According to r2SCAN, Ga₂SbP (P4̄m2, no. 115) (remark: doubtful: it includes the strain energy of another functional's geometry) has an energy relative to the composition-weighted average of GaP and GaSb in their F4̄3m forms of 80.04 meV per atom.